First-principles data

Within r2SCAN meta-GGA, Mg4SrO5 (space group P21/m, #11) is found to have a cell volume per atom of 11.3 Å3/atom.